Computed values

N₂O adsorbed on the clean Pt(111) surface (undissociated, 0.94 molecules/nm²) was studied in r2SCAN+rVV10 (remark: at best metastable, as a reacted form is lower in r2SCAN+rVV10), where its min. nonbonded d(N···Pt), N in adsorbate, Pt in surface equals 2.85 angstrom, its largest Δd(N-N) on adsorption equals 0.003 angstrom and its largest change in N-O bond length on adsorption equals -0.001 angstrom.